DFT results

When CoCu₇ [P2/m, No. 10] is calculated with PBEsol, the mean distance from the Co site to its 12 nearest neighbours is 2.506 Å.